bare copper(111), reaction SiH3(NSi2H6) → SiH2(NSi2H6)* + H* at a full inhibitor layer of butanethiol (bound by BuSH → C4H9S* + ½ H2; 6.1 per nm²), less one molecule per cell,, 1.48 nm² of surface per supercell / optB88-vdW//r2SCAN+rVV10 (remark: not checked against measurements) / final-state energy with products adsorbed, relative to reactants at infinite separation: 0.53 eV
bare tungsten(110), reaction [C6H5N]H* + Y(MeCp)3 → [C6H5N]Y(MeCp)2* + MeCpH (Y(MeCp)3 = tris(methylcyclopentadienyl)yttrium) at a full inhibitor layer of aniline (bound by aniline → C6H6N* + ½ H2; 2.7 per nm²), 1.48 nm² surface unit cell, gas-phase pressure of 10 Pa / transition-state theory on r2SCAN+rVV10 (remark: not checked against measurements; with estimated vibrations) / log10(r_net / s⁻¹) per site at 150 °C, competing reactions neglected: -11.1 / log10(r_net / s⁻¹) per site at 250 °C, competing reactions neglected: -9.6 / log10(r_net / s⁻¹) per site at 350 °C, competing reactions neglected: -8.5
amorphous SiO2 with 4.1 OH per nm², reaction O-H* + RuCpEt(CO)2 → O-Ru(C5H5)(CO)2* + C2H6 (RuCpEt(CO)2 = dicarbonyl(cyclopentadienyl)(ethyl)ruthenium) at a full inhibitor layer of bis(dimethylamino)dimethylsilane (bound by SiMe2(NMe2)2 + H* → SiC4H12N* + C2H7N; 2.1 per nm²), 1.45 nm² cell, gas at 10 Pa / transition-state theory on ωB97M-V//r2SCAN+rVV10 (remark: not checked against measurements; a structure isn't fully relaxed; from a constrained structure, not a true saddle; one patch of a glass that a learned potential made; the slab has a lower form; with estimated vibrations) / log10(k/s⁻¹) from the adsorbed state at 250 °C: -21.5
amorphous HfO2 with 6.7 OH per nm², reaction HfCl4 → HfCl3* + Cl* at a full inhibitor layer of butyltrihydroxysilane (bound by Si(nBu)(OH)3 + OH* → SiC4H11O3* + H2O; 4.2 per nm²), less one molecule per cell,, 1.19 nm² cell / ωB97M-V//r2SCAN+rVV10 (remark: not checked against measurements; one patch of a glass that a learned potential made; the inhibitors move aside, over an unknown barrier; the reference layer relaxed to a lower form; the top may be a constrained point on the way into the layer) / ETS − E(separated reactants): -1.13 eV / change in transition-state energy due to the inhibitor (inhibited − uninhibited, most favorable site on each): 1.42 eV
clean (100)-oriented TiN surface, reaction MoCl5 → MoCl4* + Cl* at a full inhibitor layer of 2,2,6,6-tetramethyl-3,5-heptanedione (enol) (bound by Hthd → C11H19O2* + ½ H2; 1.7 per nm²), less one molecule per cell,, 1.78 nm² surface unit cell, gas-phase pressure of 10 Pa / transition-state theory on r2SCAN+rVV10 (remark: not checked against measurements; its electronic state is in doubt; with estimated vibrations) / Arrhenius activation energy for reaction from the adsorbed state (400 °C): 0.94 eV / base-10 logarithm of the Arrhenius A factor for reaction from the adsorbed precursor state in s⁻¹ at 400 °C: 13.2 / log10(k/s⁻¹) from the adsorbed state at 400 °C: 6.2 / log10 of the reverse rate constant in s⁻¹ at 400 °C: 6.7 / lg(rf / s⁻¹) per site, reverse reaction excluded, T = 400 °C: 4.1
bare Ru(0001), reaction Ru(acac)3 → Ru(acac)2* + acac* (Ru(acac)3 = tris(acetylacetonato)ruthenium) at a full inhibitor layer of butanethiol (bound by BuSH → C4H9S* + ½ H2; 5.7 per nm²), 1.57 nm² cell, gas at 10 Pa / transition-state theory on r2SCAN+rVV10 (remark: not checked against measurements; a surface atom is drawn up, over an unknown barrier; from a constrained structure, not a true saddle; with estimated vibrations) / base-10 logarithm of the Arrhenius A factor for reaction from the adsorbed precursor state in s⁻¹ at 250 °C: 8.6 / log10(k/s⁻¹) from the adsorbed state at 250 °C: -57.6
a-Si3N4 with 4.3 NH2/nm² and 4.3 NH/nm², reaction [C8H17O3P]H* + HfCl4 → [C8H17O3P]HfCl3* + HCl at a full inhibitor layer of octylphosphonic acid (bound by OctPO3H2 + NH2* → PC8H18O3* + NH3; 4.3 per nm²), less one molecule per cell,, 1.16 nm² surface unit cell, gas-phase pressure of 10 Pa / transition-state theory on HSE06-D3(BJ)//r2SCAN+rVV10 (remark: not checked against measurements; a chelated product may be lower; from a constrained structure, not a true saddle; its edge-sharing tetrahedra may be unusually reactive; one patch of a glass that a learned potential made; the reference layer relaxed to a lower form; the separated products may be too high; the slab has a lower form; the top may be a constrained point on the way into the layer; with estimated vibrations) / log10(r_net / s⁻¹) per site at 150 °C, competing reactions neglected: 1.5 / log10(r_net / s⁻¹) per site at 250 °C, competing reactions neglected: 1.1 / log10(r_net / s⁻¹) per site at 350 °C, competing reactions neglected: 0.9
bare cobalt(0001), dicarbonyl(cyclopentadienyl)cobalt adsorbed on a full inhibitor layer of acetylacetone (enol) (bound by Hacac → C5H7O2* + ½ H2; 2.7 per nm²), less one molecule per cell,, 1.47 nm² of surface per supercell / optB88-vdW//r2SCAN+rVV10 (remark: not checked against measurements) / ΔE_ads for the molecularly adsorbed state (negative = stable): -2.10 eV